(010) S6Sn5 surface (C2/m), 11.2 Å thick film by BEEF-vdW => valence band maximum below the vacuum level 5.2 eV
SrSnTeO6 (P312), (11-20) surface, 10.7 Å film by r²SCAN => valence band maximum below the vacuum level 7.1 eV
Mo2Se3Te3W (Cm), nanosheet, 2 monolayers by vdW-DF-cx (remark: doubtful) => valence band maximum below the vacuum level 4.7 eV
Sc2Bi2Sb2Te9 (Cm), sheet, 2 layers by HSE03 => valence band maximum below the vacuum level 5.2 eV
(010) BiInS2 surface (C2/m), 7.4 Å thick film by PBEsol => valence band maximum below the vacuum level 4.6 eV
Ca2CdI6 (P-31m), nanosheet, 4 monolayers by LDA (remark: doubtful: the result may owe much to the strain of another method's geometry) => valence band maximum below the vacuum level 6.7 eV
Cd3HgSeTe3 (Cm), (010) surface, 6.8 Å film by PBEsol => valence band maximum below the vacuum level 5.3 eV
(100) melilite-type Be2O7SiY2 surface, 10.9 Å thick film by r2SCAN+D3(BJ) => valence band maximum below the vacuum level 6.0 eV
Mg2SSe (I-42d), (110) surface, 10.2 Å film by PBEsol+D3 => valence band maximum below the vacuum level 6.1 eV
(110) Cl2LiO4Sb3 surface (Amm2), 3.7 Å thick film by PBEsol => valence band maximum below the vacuum level 5.6 eV
(10-10) AgScSe2 surface (P-3m1), 16.7 Å thick film by MVS => valence band maximum below the vacuum level 5.9 eV
(100) In2PSb surface (C2), 10.9 Å thick film by r2SCAN+D3(BJ)-ATM+SOC => valence band maximum below the vacuum level 4.9 eV
Li2O (Pnma), (001) surface, 11.7 Å film by WC => valence band maximum below the vacuum level 3.9 eV
zinc-blende InP (F-43m), (110) surface, 18.7 Å film by HSE06 => valence band maximum below the vacuum level 5.6 eV; vs lab value: ionisation energy = 5.77 eV (single crystal, (110) face, 1x1 surface)
(010) Al2GaInP2Sb2 surface (Cm), 6.2 Å thick film by PBEsol+D3(BJ) => valence band maximum below the vacuum level 4.9 eV
(001) monoclinic sodium metathioantimonite surface, 5.7 Å thick film by HSEsol => valence band maximum below the vacuum level 5.5 eV